compound; symmetry; functional; Coulomb pseudopotential μ* for a phonon energy of 25 meV
BrC6S2Sc6Ta3; P-3m1; a calculation of the electrons' pair interaction (RPA screening on LDA's bands, with Morel-Anderson retardation); 0.09